Calculated properties

HfZr2TiO8 (P2/m), under biaxial strain of +2% in the (001) plane
functional: PET-OMat-S (machine-learned potential)
V/N: 12.6 A^3/atom

In4AlSb5 (Imm2), at 1.5 GPa
functional: GGA-PBEsol
V/N: 32.5 A^3/atom

Cd2SSe (C2/m)
functional: PET-OMat-S (machine-learned potential)
V/N: 22.4 A^3/atom

TaPt3Se8 (P2/m)
functional: PBE+D3(BJ)
V/N: 21.1 A^3/atom